{"compound": "HoNaRb2F6", "space_group": "I4/m", "method": "CAM-B3LYP", "magnetic moment [μB/atom]": 0.40}
{"compound": "AuAsS", "space_group": "Pca21", "system": "+1.5% biaxial strain in the (001) plane", "method": "r2SCAN+D3(BJ)", "volume [Å³/atom]": 22.3}
{"compound": "Al4RuRh2", "space_group": "R3m", "system": "+2% (0001) biaxial strain, out-of-plane dimension fixed", "method": "HISS", "energy relative to the unstrained cell [meV/atom]": 11.94, "mean in-plane stress, positive in tension [GPa]": 6.252}
{"compound": "Rb2TiWN4", "space_group": "I-4", "system": "+1% biaxial strain in the (001) plane", "method": "HISS+SOC", "calculated smallest direct gap [eV]": 3.295, "hole mass (harmonic mean over directions) [m_e]": 0.672, "energy relative to the unstrained cell [meV/atom]": 1.134, "mean in-plane stress, positive in tension [GPa]": 0.974}
{"compound": "15R-SiC", "space_group": "R3m", "system": "-0.8% strain applied along the [1-100] axis", "method": "PBEsol", "hole mass (harmonic mean over directions) [m_e]": 0.730, "energy relative to the unstrained cell [meV/atom]": 0.983, "uniaxial stress, positive in tension [GPa]": -3.751, "observed": "unstrained SiC (4H, P63mc): hole mass = 1 m_e (density-of-states)"}
{"compound": "CO2", "space_group": "Pnma", "method": "r2SCAN+D4", "formation energy [eV/atom]": -1.40}
{"compound": "Fe3Ni", "space_group": "P2/m", "system": "+2% uniaxial strain along [100]", "method": "WC", "magnetic moment [μB/atom]": 2.03}
{"compound": "In2TlKICl3", "space_group": "Pm", "method": "HSE06", "calculated smallest direct gap [eV]": 2.817}
{"compound": "Ir3P2", "space_group": "P-4m2", "method": "r²SCAN", "volume [Å³/atom]": 14.4}
{"compound": "C2As2F12N2Te4", "space_group": "P21/c", "system": "at 8 gigapascals", "method": "r2SCAN+D3(BJ)", "longest distance from C to its first shell of neighbours [Å]": 1.155, "change in volume [%]": -21.38}
{"compound": "Cu4TiMg", "space_group": "F-43m", "method": "r²SCAN", "volume [Å³/atom]": 13.6}
{"compound": "Pd5Co", "space_group": "Cmmm", "system": "parallel (FM) spin order", "method": "PBEsol", "calculated band gap [eV]": 0.00}
{"compound": "In3Ca", "space_group": "Pm-3m", "method": "r²SCAN", "shear modulus (Hill average) [GPa]": 23.28, "Young's modulus (Hill average) [GPa]": 59.04, "elastic constant C11 [GPa]": 68.38, "elastic constant C12 [GPa]": 29.42, "elastic constant C44 [GPa]": 26.22, "Poisson's ratio (Hill average)": 0.268}
{"compound": "Fe4Pt3", "space_group": "R3", "method": "AM05", "remark": "doubtful: it includes the strain energy of another functional's geometry", "formation energy [eV/atom]": -0.09}
{"compound": "Ni2PdPtMn4", "space_group": "Cmmm", "system": "at 10 gigapascals", "method": "PET-OMat-S (machine-learned potential)", "volume [Å³/atom]": 11.6}
{"compound": "Ag5SbS4", "space_group": "C2/m", "system": "+2% strain applied along the [100] axis", "method": "SOGGA", "energy relative to the unstrained cell [meV/atom]": 1.713, "uniaxial stress, positive in tension [GPa]": 1.425}